## ordered In0.5Ga0.5Bi (P-4m2, tetragonal)
LDA results
formation energy: 0.04 eV/atom

## Cs4HfZrIBr11 (Cm, monoclinic)
GGA-PBEsol results
formation energy: -1.80 eV/atom